First-principles data

Calculations on the reaction of adsorbed CH3OH with adsorbed F to give adsorbed CH3O and adsorbed HF on Mo(110) pre-covered with 7.1 F atoms per nm² (A = 1.12 nm²) with harmonic transition-state theory on rev-vdW-DF2 (remark: this method missed its lab check on clean surfaces' barriers; the layer rearranges into a higher form than its reference, and a lower one may exist) yield a log10 of the forward rate constant in s⁻¹ at 200 °C, per site at unit coverages of 10.0, a log10 of the forward rate constant in s⁻¹ at 300 °C, per site at unit coverages of 10.9 and a log10 of the forward rate constant in s⁻¹ at 400 °C, per site at unit coverages of 11.5.

With harmonic transition-state theory on rev-vdW-DF2, we obtain for the reaction Ru(cymene)* → Ru(cyclo[C(C(CH3)2)CHCHC(CH3)CHCH])* + H* on Ru(0001) (cymene: p-cymene) (remark: this method missed its lab check on barriers) a log10 of the forward rate constant in s⁻¹ at 200 °C of 5.0, a log10 of the forward rate constant in s⁻¹ at 300 °C of 6.5, a log10 of the forward rate constant in s⁻¹ at 400 °C of 7.5 and a log10 of the reverse rate coefficient in s⁻¹ per surface site at 300 °C, for unit coverages of the reacting species of 1.1.